When a recoil event initiated on the oxygen sublattice of InGaZnO₄ (indium gallium zinc oxide) (layered, Ga/Zn-ordered structure, axes b < a < c, bonded to 2 Ga and 2 Zn, 182-atom cell at 0 K, kicked about 3° off [-100], 58° from pointing at a bonded neighbour, on a line that passes 0.5 Å from the Ga atom 3.9 Å ahead, one trajectory after a recoil of 24.8 eV) is calculated with PBEsol on r²SCAN geometries (remark: not checked against measurements), the stored defect energy after relaxation is 4.76 eV. We ran DFT (r2SCAN) on a recoil event initiated on the boron sublattice of BN (boron nitride) (space group F4̄3m) (74 eV PKA bonded to 4 N, 184-atom supercell, 0 K, recoil along [0.34 0.92 -1], 49° from the direction to a bonded neighbor, impact parameter 0.6 Å relative to the B atom 2.5 Å ahead, single trajectory) (remark: not checked against measurements) and found that its stored defect energy after relaxation is 14.16 eV.